Calculated properties

1. α-cristobalite SiO2(101) surface with a coverage of 4.9 F/nm², etch step (*O)2SiF2 + CHF3(g) → (*O)SiF3 + *OCHF2 (CHF3 breaking the Si-O back bond; once the site has reacted with 1 HF), computational cell spanning 1.63 nm² in the surface plane: r2SCAN+rVV10 (remark: charges from the smooth valence density) q_Bader(reacting Si) at the TS 3.29 e, q_Bader(reacting O) at the TS -1.54 e, q_Bader(reacting C) at the TS 1.66 e, q_Bader(reacting F) at the TS -0.83 e